B2 NiAl in Pm-3m | r2SCAN (remark: not checked against measurements) | ballistic conductance per area (across the (001) plane) 0.984 ×10¹⁵ S/m² | ballistic conductance per area (across the (110) plane) 1.03 ×10¹⁵ S/m² | ballistic conductance per area (across the (111) plane) 1.08 ×10¹⁵ S/m² | ballistic conductance per area (mean over all planes) 1.03 ×10¹⁵ S/m²
Ge2 La1 Rh1 in Cmcm, at the r2SCAN equilibrium geometry, lattice constants ordered c < a < b | HSE06 | ballistic conductance per area (across the (111) plane) 0.587 ×10¹⁵ S/m²
Ir1 Si3 Y1 in I4mm, relaxed using the r2SCAN functional | HSE06 | ballistic conductance per area (across the (001) plane) 0.359 ×10¹⁵ S/m² | ballistic conductance per area (across the (100) plane) 0.335 ×10¹⁵ S/m² | ballistic conductance per area (across the (110) plane) 0.339 ×10¹⁵ S/m² | ballistic conductance per area (across the (101) plane) 0.355 ×10¹⁵ S/m² | ballistic conductance per area (across the (111) plane) 0.341 ×10¹⁵ S/m²
Heusler ScCu₂In in Fm3̄m, relaxed using the r2SCAN functional | r2SCAN+SOC | ballistic conductance per area (across the (001) plane) 0.530 ×10¹⁵ S/m² | ballistic conductance per area (across the (110) plane) 0.541 ×10¹⁵ S/m² | ballistic conductance per area (across the (111) plane) 0.578 ×10¹⁵ S/m²
Cu4 Hf3 Si4 in Immm, r²SCAN geometry, a < b < c setting | HSE06 | ballistic conductance per area (across the (001) plane) 0.394 ×10¹⁵ S/m² | ballistic conductance per area (across the (100) plane) 0.354 ×10¹⁵ S/m² | ballistic conductance per area (across the (010) plane) 0.475 ×10¹⁵ S/m² | ballistic conductance per area (across the (110) plane) 0.393 ×10¹⁵ S/m² | ballistic conductance per area (across the (101) plane) 0.354 ×10¹⁵ S/m² | ballistic conductance per area (across the (011) plane) 0.459 ×10¹⁵ S/m²
L21 LuCu₂In, relaxed using the r2SCAN functional | PBEsol | ballistic conductance per area (across the (001) plane) 0.546 ×10¹⁵ S/m² | ballistic conductance per area (across the (110) plane) 0.553 ×10¹⁵ S/m² | ballistic conductance per area (across the (111) plane) 0.589 ×10¹⁵ S/m²
Ni1 P1 W1 in P6̄2m, relaxed using the r2SCAN functional | PBEsol | ballistic conductance per area (across the (0001) plane) 0.469 ×10¹⁵ S/m² | ballistic conductance per area (across the (10-10) plane) 0.478 ×10¹⁵ S/m² | ballistic conductance per area (across the (11-20) plane) 0.474 ×10¹⁵ S/m² | ballistic conductance per area (across the (10-11) plane) 0.483 ×10¹⁵ S/m²
In4 Pt1 Sr1 in Cmcm, crystal structure from r2SCAN, cell edges a, c, b in order of increasing length | r2SCAN+SOC | ballistic conductance per area (across the (001) plane) 0.363 ×10¹⁵ S/m² | ballistic conductance per area (across the (100) plane) 0.471 ×10¹⁵ S/m² | ballistic conductance per area (across the (010) plane) 0.312 ×10¹⁵ S/m² | ballistic conductance per area (across the (110) plane) 0.461 ×10¹⁵ S/m² | ballistic conductance per area (across the (101) plane) 0.446 ×10¹⁵ S/m² | ballistic conductance per area (across the (011) plane) 0.371 ×10¹⁵ S/m²
N1 Re2 in P6₃/mmc, relaxed using the r2SCAN functional | r2SCAN | ballistic conductance per area (across the (0001) plane) 0.580 ×10¹⁵ S/m² | ballistic conductance per area (across the (10-10) plane) 0.690 ×10¹⁵ S/m² | ballistic conductance per area (across the (11-20) plane) 0.701 ×10¹⁵ S/m² | ballistic conductance per area (across the (10-11) plane) 0.707 ×10¹⁵ S/m²
orthorhombic dinickel silicide, geometry optimized at the r²SCAN level, axis convention b < a < c | HSE06 | ballistic conductance per area (across the (001) plane) 0.574 ×10¹⁵ S/m² | ballistic conductance per area (across the (100) plane) 0.652 ×10¹⁵ S/m² | ballistic conductance per area (across the (010) plane) 0.600 ×10¹⁵ S/m² | ballistic conductance per area (across the (110) plane) 0.644 ×10¹⁵ S/m² | ballistic conductance per area (across the (101) plane) 0.657 ×10¹⁵ S/m² | ballistic conductance per area (across the (011) plane) 0.596 ×10¹⁵ S/m²
C4 Ru1 Sc3 in Immm, r²SCAN geometry, a < b < c setting | LAK (remark: the lattice has imaginary phonons at 295 K in one or more functionals) | ballistic conductance per area (across the (001) plane) 0.145 ×10¹⁵ S/m² | ballistic conductance per area (across the (100) plane) 0.377 ×10¹⁵ S/m² | ballistic conductance per area (across the (010) plane) 0.463 ×10¹⁵ S/m² | ballistic conductance per area (across the (110) plane) 0.375 ×10¹⁵ S/m² | ballistic conductance per area (across the (101) plane) 0.368 ×10¹⁵ S/m² | ballistic conductance per area (across the (011) plane) 0.441 ×10¹⁵ S/m²
Heusler Ni2HfAl in Fm-3m | RPBE (remark: not checked against measurements) | ballistic conductance per area (across the (001) plane) 0.680 ×10¹⁵ S/m² | ballistic conductance per area (across the (110) plane) 0.775 ×10¹⁵ S/m² | ballistic conductance per area (across the (111) plane) 0.838 ×10¹⁵ S/m² | ballistic conductance per area (mean over all planes) 0.776 ×10¹⁵ S/m²
Ga1 La1 Zn1 in P6₃/mmc, relaxed using the r2SCAN functional | r2SCAN+SOC | ballistic conductance per area (across the (0001) plane) 0.184 ×10¹⁵ S/m² | ballistic conductance per area (across the (10-10) plane) 0.241 ×10¹⁵ S/m² | ballistic conductance per area (across the (11-20) plane) 0.249 ×10¹⁵ S/m² | ballistic conductance per area (across the (10-11) plane) 0.248 ×10¹⁵ S/m²
alpha-tantalum hemicarbide in P3̄m1, relaxed using the r2SCAN functional | r2SCAN+SOC | ballistic conductance per area (across the (0001) plane) 0.276 ×10¹⁵ S/m² | ballistic conductance per area (across the (10-10) plane) 0.228 ×10¹⁵ S/m² | ballistic conductance per area (across the (11-20) plane) 0.227 ×10¹⁵ S/m² | ballistic conductance per area (across the (10-11) plane) 0.249 ×10¹⁵ S/m²
δ-tantalum nitride | PBEsol (remark: not checked against measurements; the lattice has imaginary phonons at 295 K in one or more functionals) | ballistic conductance per area (across the (001) plane) 1.49 ×10¹⁵ S/m² | ballistic conductance per area (across the (110) plane) 1.66 ×10¹⁵ S/m² | ballistic conductance per area (across the (111) plane) 1.70 ×10¹⁵ S/m² | ballistic conductance per area (mean over all planes) 1.64 ×10¹⁵ S/m²
HP-LaPtSn, relaxed using the r2SCAN functional | PBEsol | ballistic conductance per area (across the (0001) plane) 0.231 ×10¹⁵ S/m² | ballistic conductance per area (across the (10-10) plane) 0.117 ×10¹⁵ S/m² | ballistic conductance per area (across the (11-20) plane) 0.120 ×10¹⁵ S/m² | ballistic conductance per area (across the (10-11) plane) 0.215 ×10¹⁵ S/m²